DFT results

Rb$_{3}$ErV$_{2}$O$_{8}$ (P$\bar{3}$m1) was studied in HSE (remark: not the ground state), where its largest atomic spin magnetic moment equals 2.957 Bohr magnetons.